Task: estimate the PET-OMat-S (machine-learned potential) result for Cd4SeTe3 (space group Cm) (-1.2% biaxial strain in the (100) plane).
Answer: strain energy 2.165 meV per atom and avg. in-plane stress (+ = tension) -0.833 GPa

Q: What does r2SCAN meta-GGA give for NbFeP (space group F-43m, cubic)?
A: The directionally averaged hole effective mass (harmonic mean) is 0.869 mₑ, the Voigt–Reuss–Hill shear modulus is 116.1 GPa, the Hill-averaged Young's modulus is 297.0 GPa, the elastic constant C<sub>11</sub> is 383.7 GPa and the elastic constant C<sub>12</sub> is 144.3 GPa.

Task: estimate the DFT (PBE) result for AgCuS (space group Cmcm) (-3.6% biaxial strain in the (010) plane, other dimensions held).
Answer: lowest Γ-point phonon frequency excluding acoustic modes (imaginary reported as negative) 33.78 1/cm

Task: estimate the r²SCAN+rVV10 result for Nb<sub>3</sub>V<sub>3</sub>Fe<sub>2</sub> (space group R3m, rhombohedral).
Answer: V/N 14 A^3/atom

Q: What does DFT (PBE) give for Mn<sub>2</sub>OS (space group P2<sub>1</sub>/m, monoclinic) ((100)-plane biaxial strain: -0.8%)?
A: The net magnetic moment μ is 0.0 Bohr magnetons per atom.

Task: estimate the rSCAN result for TaMoSe<sub>4</sub> (space group P2/m, monoclinic).
Answer: mean density of states in a window of roughly ±0.2 eV centred on E<sub>F</sub> 0.515 states/eV per atom

Task: estimate the DFT (PBEsol) result for TiBiO<sub>3</sub> (space group Pm-3m, cubic).
Answer: computed bandgap 0.0 eV

Task: estimate the SCAN result for CdZnAsBr (space group R3m).
Answer: computed bandgap 0.0 eV

When Mn3O4 (I41/amd) is measured, a = 5.75, c = 9.42 Å (tetragonal) and the density is 4.84 g/cm³ (hausmannite (alpha)).
Q: What does DFT (PBEsol) give for Mn<sub>3</sub>O<sub>4</sub> (space group I4<sub>1</sub>/amd, tetragonal) (remark: not the ground state)?
A: The lattice constant a is 5.764 Å, the unit cell dimension c is 9.344 Å, the density is 4.896 g cm⁻³ and the ⟨d<sub>NN</sub>⟩ is 1.945 Å.

Q: What does DFT-LDA give for Cd4Rh2HgSi (space group R3m)?
A: The mean density of states in a window of roughly ±0.2 eV centred on E<sub>F</sub> is 0.378 states/eV per atom.

Q: What does DFT (PBE) give for Ba<sub>2</sub>FeNiO<sub>6</sub> (space group P4/mmm, tetragonal)?
A: The net magnetic moment μ is 0.5 Bohr magnetons per atom.

Q: What does DFT (PBEsol) give for La2FeAlO6 (space group R-3) (-3% biaxial strain in the (0001) plane)?
A: The ε<sub>zz</sub> (z normal to the (0001) plane) is 2.337 %.